LC-ωPBE-D3(BJ)/SMD//B3LYP-D4 gives Si–N bond cleavage in Si(NHSiH3)3-NH2 (a silicon nitride cluster model) by HF2⁻ with NH4⁺ in aqueous solution (3 further explicit waters, etchant at 1 mol/L, its parts already together, associative path) (remark: this method missed its lab check; the change with temperature is unreliable; ωB97M-V's Si-N barriers are far below those from measured etch rates) a log10 k (Eyring, per bond, k in s⁻¹, 80 °C, 1 M preassociated etchant) of 6.0.